Simulation summary

When SnSi5C6 in R3 is calculated with PET-OMat-S (machine-learned potential) (remark: without LO-TO splitting), the highest zone-center phonon frequency is 837 cm-1.
When ordered Cs0.5Na0.5F in R-3m is calculated with DFT (PBEsol) (remark: without LO-TO splitting), the highest zone-center phonon frequency is 268 cm-1.